With HISS, we obtain for an O vacancy near the interface of amorphous ZrO2 on amorphous Al2O3 (5.7 Å into the amorphous ZrO2 from interface 1, at a site bonded to 3 Zr) (remark: one site in one model; a lower structure may be missing; the same calculation in HSE06 missed its lab check) a transition level above valence band of amorphous ZrO2 (+2/+1) of 4.77 eV.